Computed values

| Crystal | Symmetry | Case | Functional | Remark | Result |
|---|---|---|---|---|---|
| C2 Mo1 Si1(112̄0) | P6₃mc | 7.8 Å thick layer | DFT-PBE | - | DOS near EF (about ±0.2 eV) 0.503 states/eV per atom |
| NiGe | - | (010) film, about 10 Å thick, with Co for the outermost Ni | DFT (LDA) | - | DOS near EF (about ±0.2 eV) 0.585 states/eV per atom; near-EF spin polarization -11.56 %; highest spin magnetic moment among all atomic sites 0.163 Bohr magnetons |
| Ag (metallic silver) | - | (112̄0)-oriented film, thickness ≈ 7 Å, Cu substituted for the outermost Ag | DFT-PBE | doubtful: the k-mesh, or the interpolation on it, may be too coarse | DOS near EF (about ±0.2 eV) 0.295 states/eV per atom |
| face-centered cubic iridium(001) | - | 3.8 Å thick layer | DFT-PBEsol | - | DOS near EF (about ±0.2 eV) 1.810 states/eV per atom |